Computed values

At the r2SCAN+rVV10 level, cesium uranyl chloride (Cs2UO2Cl4) (space group C2/m) (temperature: 300 K) shows a lattice thermal conductivity of 0.56 W/(m K), a lattice thermal conductivity in 100 nm grains of 0.49 W/(m K), a lattice thermal diffusivity of 0.42 mm²/s and a heat capacity weighted anharmonic linewidth percent of frequency of 4.9.